[PBEsol] tetragonal H8InN4Rb (space group P4/n), +1.5% biaxial (001) strain at constant perpendicular cell length (remark: doubtful): orientationally averaged effective hole mass (harmonic average) = 3.123 m_0
[PBEsol] monoclinic Mg5O6Zn (space group C2/m), +2.4% isotropic strain within the (001) plane (remark: doubtful): orientationally averaged effective hole mass (harmonic average) = 2.056 m_0